Ti₄VCN₄ (space group Immm) by GGA-PBEsol => volume 9 Å³/atom
WMo₃ (space group C2/m), (010) plane strained biaxially by -1.5% by GGA-PBEsol => volume 15 Å³/atom
YAu3 (space group Pm-3m) by GGA-PBEsol => density of states within about 0.2 eV of the Fermi level 0.530 states/eV per atom, mean Fermi velocity 6.977 10⁵ m/s
BaSc₂HfO₆ (space group P4/mmm) by GGA-PBEsol => volume 13 Å³/atom
P, sheet, -0.8% uniaxial strain along a shortest lattice vector by GGA-PBEsol (remark: without LO-TO splitting) => highest zone-center phonon 470 cm-1
Ga3YN4 (space group Cm) by GGA-PBE => calculated smallest direct gap 1.534 eV
BaCo₃Ru₄O₁₂ (space group Im3̄) by r2SCAN meta-GGA => magnetic moment 0.6 μB/atom
SrAlSiH (space group P3m1) by GGA-PBEsol => shear modulus (Hill average) 43.02 GPa, Young's modulus (Hill average) 102.3 GPa, elastic constant C11 151.0 GPa, elastic constant C12 42.60 GPa, elastic constant C13 25.37 GPa
Na₂CO₃ (space group C2/m), (010) plane strained biaxially by +2% by GGA-PBE (remark: doubtful) => hole mass (harmonic mean over directions) 3.073 m_e
Y2ScAlN4 (space group P4mm) by r2SCAN meta-GGA => calculated band gap 0.6 eV
KLaPt₂Sb₂ (space group Pmm2), (001) plane strained biaxially by -0.5% by vdW-DF-cx => calculated band gap 0.0 eV
YInV2O8 (space group I-4) by GGA-PBE => formation energy -2.5 eV/atom